RPBE on r2SCAN geometries gives Fe migration by the vacancy mechanism in TaN (P-6m2) (on Ta's site, paired with a vacancy of Ta) (remark: the same calculation in r2SCAN missed its lab check) a diffusion activation energy at constant vacancy concentration of 2.59 eV.
ωB97X-D3(BJ) predicts that gaseous PMe2(tBu)⁺ (doublet, cation of: (tert-butyl)dimethylphosphine) has an energy of zero-point vibrations of 5.406 eV.
HSE06 on r2SCAN geometries gives an In atom (neighbours O at 2.11, 2.14, 2.22, 2.25, 2.28 and 2.29 Å; nearest metal Ga at 3.14 Å; 2.23 Å from the defect) at an O vacancy (charge +2; the missing O was bonded to 2 In and 1 Ga; nearest metals In at 2.2 Å, In at 2.2 Å, Ga at 2.9 Å, In at 3.1 Å and Ga at 3.2 Å) in non-crystalline In-Ga oxide of metal composition In:Ga = 2:1 (remark: such values missed their lab check, which had only other elements; a learned potential made the glass) a ¹¹⁵In nuclear quadrupole coupling constant (C_Q) of 199 MHz and an electric field gradient asymmetry parameter of 0.73.
HSE06//r2SCAN+rVV10 predicts that 4H-SiC(000-1) with a full H monolayer on the surface C atoms, after 1.0 nm⁻² of the H have been replaced by Cl (0.98 nm² cell) (remark: on the hexagonally stacked one of this polytype's two terraces; r2SCAN+rVV10 missed its lab check on level shifts) has a vacuum-referenced VBM of the slab's upper half of -4.94 eV and a lowest empty level of the top half of the slab, measured from vacuum of -1.50 eV.
PBEsol on r2SCAN geometries predicts that an extra Be atom in porous organosilicate dielectric (SiCOH) with 2 CH3 : 3 Si (charge 0, mean over cells) (remark: not checked against measurements; the glass is a bond-switching model; a saddle is unconfirmed; a lower path may be missing) has a migration barrier over 10 Å from the lowest-energy site of 2.61 eV.
HSE06 gives an oxygen–yttrium divacancy (V_O–V_Y) in C-type yttrium oxide (charge -2, spin 1/2, on the Y site with 6 O at a mean 2.28 Å, about C1 symmetry, nucleus: O with 4 Y at 2.25 to 2.35 Å, 2.35 Å from the atom with the most spin) an isotropic ¹⁷O HFCC of -11.5 MHz, an anisotropic ¹⁷O hyperfine coupling constant b (A∥ = a + 2b) of -2.57 MHz, a ¹⁷O C_Q of 0.49 MHz, an asymmetry parameter η of 0.74, a spin-up minus spin-down electron count in the atom's Voronoi cell of 0.044 electrons and a s-orbital spin population in the atom's PAW sphere of 0.001 electrons.
optB88-vdW//rev-vdW-DF2 gives the reaction W((CH3)3CN)2(N(CH3)2)2(g) + 2 NH3(g) → W(s) + 3 HN(CH3)2(g) + 3 CH3NCH2(g) (remark: this method missed its lab check, putting depositions too far uphill) an electronic contribution to the reaction energy of 5.10 eV, a reaction free energy at 200 °C with each gas at 1 bar of 2.43 eV, a reaction free energy at 300 °C with each gas at 1 bar of 1.93 eV and a reaction free energy at 400 °C with each gas at 1 bar of 1.44 eV.
r2SCAN ΔSCF on r2SCAN+rVV10 geometries predicts that a Cl atom (bonded to Si) of intact adsorbed SiHCl3 on TiO2(001) (anatase, hydroxylated, terminal OH at 4.7 nm⁻²) (coverage 0.78 per nm²) (remark: its lab check passed, but had no case like this; the real surface's full reconstruction is left out) has an E_B(Cl 2p3/2) (adsorbate-free surface E_vac = 0, calibrated to one experimental line) of 205.14 eV.
r2SCAN+rVV10 gives layered hexagonal GaN co-doped with 37.5 cat% Mg and 12.5 cat% W, held flat (stress-free, one quasi-random Ga24Mg18W6N48 cell) (remark: not checked against measurements; an electronic state is unsure) a lattice parameter a of 3.442 angstrom and a cell length c of 4.511 angstrom.
PBEsol predicts that tin-doped ZrO2 in the polar Pca2_1 phase, Sn on 6.25% of cation sites ((001) film at +2% biaxial strain, one quasi-random Zr30Sn2O64 cell, single domain, axis 1 the long one and 3 along the polarization as counted from fluorite) (remark: not checked against measurements) has an e33 of -2.35 C/m², an e31 of -3.34 C/m², an e32 of -2.27 C/m², an e15 of -0.58 C/m² and an e24 of 0.56 C/m².
DD-r2SCAN gives a cadmium–iron defect pair (Cd_Ga–Fe_Ga) in wurtzite gallium nitride (in its lowest form at each charge) (remark: the spin is unsure; not checked against measurements) a lowest of the three principal elastic dipole components, charge +1, Fermi level pinned to the VBM (positive = lattice dilation) of 8.3 eV, a middle of the three eigenvalues of the elastic dipole P, charge state q = +1, Fermi level pinned at the VBM, P > 0 for expansion of 11.6 eV and a most positive principal value of the elastic dipole tensor for charge state +1, Fermi level pinned at the VBM (positive for an expansive defect) of 15.0 eV.
HISS predicts that a missing germanium atom near the interface of pseudomorphic Si0.5Ge0.5 on Si(001) (3.5 Å into the Si0.5Ge0.5 from interface 1) (remark: one site in one model; shallow levels aren't counted; a nearby site is lower; a lower state of another sort isn't counted) has a preferred charge state in the p-type limit (Fermi level at the Si0.5Ge0.5 VBM) of 0.00 e and a lowest-energy charge state with the Fermi level at the Si0.5Ge0.5 CBM of -2 e.